Computed values

crystal & space group & theory & permittivity at 633 nm (ε1) & permittivity at 633 nm (ε2) \\
\hline
SrGaGe$_{3}$ & P2$_{1}$/m & DFT (r2SCAN) & 9.5 & 17 \\
Mg$_{4}$In$_{5}$Al & P4/mmm & DFT (r2SCAN) & -40 & 29 \\
Sc$_{2}$Rh$_{3}$Si$_{5}$ & Ibam & DFT (r2SCAN) & 4.0 & 15 \\
CaMg$_{5}$ & Cmmm & DFT (r2SCAN) & -20 & 9.5 \\
Sr$_{2}$Cu$_{2}$In & Immm & DFT (r2SCAN) & -9.9 & 8.9 \\
Zn8Ga2Al & C2/m & DFT (r2SCAN) & -25 & 33 \\
V$_{6}$NiGe & Pm-3 & DFT (r2SCAN) & -11 & 33 \\
Ag$_{2}$InAl$_{2}$ & P4/mbm & DFT (r2SCAN) & -26 & 30 \\
ZrNi$_{4}$Ga$_{3}$ & R-3m & DFT (r2SCAN) & -2.9 & 16 \\
La2Mo2N5 & P4/mmm & DFT (r2SCAN) & 9.3 & 11 \\
MgAu$_{8}$ & I4/mmm & DFT (r2SCAN) & -13 & 3.9 \\
In$_{3}$Te & Pmmn & r²SCAN+rVV10 & -13 & 33 \\
ScBi2 & I4/mmm & r²SCAN+rVV10 & -5.4 & 21 \\
La$_{3}$Ir$_{3}$O$_{11}$ & Pn-3 & DFT (r2SCAN) & 4.1 & 0.85 \\
Fe$_{2}$CrGe & F-43m & DFT (r2SCAN) & 1.2 & 23 \\
Ca2MgIr2Al & Ibam & DFT (r2SCAN) & -6.3 & 19 \\
SrMg9Pt2 & I41/amd & DFT (r2SCAN) & -15 & 13 \\
Ca6RhAg5 & Cmmm & DFT (r2SCAN) & -9.6 & 8.3 \\
Mg$_{8}$RhAg$_{2}$ & Immm & DFT (r2SCAN) & -4.8 & 17 \\
Nb4GaB2P & P-6m2 & DFT (r2SCAN) & 8.1 & 21 \\
Sc$_{4}$Ag$_{2}$GaAl & R-3m & DFT (r2SCAN) & 1.1 & 16 \\
BaSrGe$_{3}$ & Cmcm & DFT (r2SCAN) & -0.37 & 11 \\
AuSnSe$_{4}$ & C2/m & r²SCAN+rVV10 & -2.4 & 16 \\
SrPd$_{4}$Zn$_{6}$ & P-6m2 & DFT (r2SCAN) & -17 & 7.0 \\
hcp Re & P6$_{3}$/mmc & DFT (r2SCAN) & 3.0 & 23 \\
Hf$_{2}$ZrIr & P4/mmm & DFT (r2SCAN) & -4.4 & 24 \\
Sc$_{2}$Ru$_{3}$Sn & P-3m1 & DFT (r2SCAN) & 11 & 15 \\
Ba$_{2}$IrZn$_{3}$Sn$_{4}$ & P-4m2 & DFT (r2SCAN) & -4.9 & 18 \\
LaCoPN & P4/nmm & DFT (r2SCAN) & 7.8 & 4.0 \\
Th$_{2}$Cu & I4/mcm & DFT (r2SCAN) & -25 & 33 \\
Ta$_{5}$W$_{4}$Mo & P4/mmm & DFT (r2SCAN) & -3.2 & 15 \\
PtAu$_{2}$In$_{6}$ & Immm & DFT (r2SCAN) & -4.4 & 13 \\